First-principles data

Crystal  Space group  Functional  Result
PtSnTe  Pca2_1  r2SCAN  cell volume per atom 23.4 Å³/atom
Ag2SrSiTe4  I222  HSE06  calculated smallest valence-to-conduction band separation at the same k-point 0.12 eV